First-principles data

According to r2SCAN+rVV10, C14H11BrO2S (space group P21) has a ∂E_g/∂p of -73.5 meV/GPa, a calculated dE_g/d ln V of 0.95 eV, a calculated volume deformation potential of the minimum direct band gap of 0.75 eV and an inverse volume compressibility of 12.9 GPa.
At the r²SCAN level, SrBiO2Br (space group Cmcm) shows a ∂E_g/∂p of -13.8 meV/GPa, a calculated dE_g/d ln V of 0.53 eV, a calculated volume deformation potential of the minimum direct band gap of -2.05 eV and an inverse volume compressibility of 38.3 GPa.
At the r²SCAN level, KNaLaNbO5 (space group P4/nmm) shows a ∂E_g/∂p of 6.1 meV/GPa, a calculated dE_g/d ln V of -0.47 eV, a calculated volume deformation potential of the minimum direct band gap of -1.16 eV and an inverse volume compressibility of 77.7 GPa.
At the r2SCAN+U level, the cobalt palladium oxide CoPdO3 (space group R-3) shows a ∂E_g/∂p of 0.4 meV/GPa, a calculated dE_g/d ln V of -0.07 eV, a calculated volume deformation potential of the minimum direct band gap of -0.08 eV, a d(log moment)/d(log volume) of 0.08 and an inverse volume compressibility of 188 GPa.